{"compound": "Sr3IrN3", "space_group": "#176", "system": "O-for-N substitution (O_N), 1 in 12", "method": "r²SCAN", "average DOS within approximately ±0.4 eV of the Fermi level [states/eV per atom]": 0.541}
{"compound": "CrPt5", "space_group": "#38", "system": "Mo-for-Cr substitution (Mo_Cr), 1 in 6", "method": "PET-OMat-S (machine-learned potential)", "substitution energy [eV]": -0.57}
{"compound": "YNbN2(11-20)", "space_group": "#194", "system": "7.9 Å film", "method": "HISS", "remark": "doubtful", "electron affinity (EA) [eV]": 3.00}
{"compound": "ZrIr2In", "space_group": "#123", "system": "neutral Ir-on-In antisite defect (Ir_In), 32-atom cell", "method": "HSE", "average DOS within approximately ±0.4 eV of the Fermi level [states/eV per atom]": 0.264}
{"compound": "full-Heusler MnCo2Al(1 1 0)", "system": "9.9 Å film", "method": "LDA", "remark": "doubtful: it includes the strain energy of another functional's geometry", "surface energy per unit area [J/m²]": 2.87}
{"compound": "Pt7Cu", "space_group": "#225", "method": "LDA (VWN)", "average DOS within approximately ±0.4 eV of the Fermi level [states/eV per atom]": 1.150}
{"compound": "BaWN3", "space_group": "#12", "method": "r2SCAN0", "theoretical maximum gap around the Fermi energy [eV]": 3.068, "theoretical energy separation between the highest filled and lowest empty states [eV]": 3.068}
{"compound": "ZrNiSi(0 0 1)", "space_group": "#129", "system": "6.3 Å film", "method": "TM", "remark": "doubtful: it includes the strain energy of another functional's geometry", "surface energy per unit area [J/m²]": 2.06}